Calculated properties

When the (001) surface plane of columbite-type tin(IV) oxide (film 10.6 angstroms in thickness) is calculated with PW91, the conduction band minimum below the vacuum level is 6.87 eV. Experimentally, SnO2 (P42/mnm) has an electron affinity of 4.8 eV. When Sn_P (next to 1 Ga and 3 In) in rhombohedral ordered In0.5Ga0.5P0.5As0.5 (R3m) (on 1 of 8 sublattice sites) is calculated with LDA (remark: doubtful: the moment doesn't fit the electron count, so bands are partly filled on this k-mesh), the total spin magnetic moment of the cell is 0.622 μB and the max. atomic spin moment ms is 0.193 μB. When Nb_Ti in tetragonal titanium nitride fluoride (I41md) (on 1 of 10 sublattice sites) is calculated with PBEsol, the unit cell dimension a is 3.879 Å, the c is 9.898 Å, the doped-site bond distance d_avg, averaged over the 5 nearest neighbours is 1.978 Å and the ΔV/V (per-atom volumes) is 1.237 %. When a (110) surface slab of InLiO (~9 Å thick, indexed on the ordered crystal's axes) is calculated with PBEsol, the calculated VBM–CBM gap is 0.00 eV.